DFT results

orthorhombic Sc2BC2F in Pnma / r2SCAN / ρ_calc 3.27 g/cm^3 / decomposition energy ΔEd (compound minus competing phases) 127 meV/atom / cohesive energy of the solid 6.41 eV per atom
orthorhombic Ti-Cu-Sn compound Ti2CuSn in Cmcm / r2SCAN / largest atomic magnetic moment 0.88 Bohr magnetons / magnetization 0.00 T / unsigned degree of spin polarisation at EF 0.00 % / energetic preference for ferromagnetism over the lowest-lying alternative ordering -16 meV per magnetic atom
Bi2Sn3Te3 in Pm-3m / r2SCAN+rVV10 / formation energy per atom -0.14 eV per atom
orthorhombic Li2NiO2 / r2SCAN+U / bulk modulus B 109 GPa
Cd3MnFe4Ga4S16 in P-42m / r2SCAN / bulk modulus B 41 GPa
Chevrel phase InMo6Se8 / r2SCAN / net spin moment 0.00 Bohr magnetons per atom
tetragonal Fe-Co-Cu-Be compound FeCoCu2Be3 in I4mm / r2SCAN / theoretical bandgap energy 0.00 eV
Ca2MnVO4 in P2/m / r2SCAN+U / average volume per atom 11.9 A^3/atom
hexagonal Cs8AuTl3In5Ga3 in P6_3 / r2SCAN+rVV10 / average volume per atom 40.7 A^3/atom
hexagonal Ta-Fe-Al compound Ta2FeAl3 in P6_3/mmc / r2SCAN with spin-orbit coupling, self-consistent / magnetic anisotropy energy density K calculated self-consistently with r²SCAN -2.32 MJ/m³ / MAE per magnetic atom (r2SCAN, self-consistent) -1.285 meV
ThPH in P63/mmc / LDA / net spin moment 0.00 Bohr magnetons per atom
cubic molybdenum cobalt beryllium carbide (Mo3Co2BeC) in Fd-3m, along: 1 0 0 / r2SCAN / ideal tensile strength along ⟨100⟩ 35.2 GPa / critical strain at the ideal tensile strength 16 %
Al4Mo6O15 in R-3c / derived from the RPA on the spins' coupling (on r2SCAN+U's orbitals) / EFM − E_AFM for the lowest antiparallel configuration (RPA) 793 meV per magnetic atom
triclinic zinc iron sulfide (Zn6Fe10S21) in P1 / r2SCAN / formation energy per atom -0.63 eV per atom
rhombohedral Sc2TeSe in R3m / r2SCAN / bulk modulus B 78 GPa
monoclinic chromium titanium oxide (CrTiO4) in Cc / r2SCAN+U / ρ_calc 4.54 g/cm^3 / density of states at the Fermi level 0.087 per eV per atom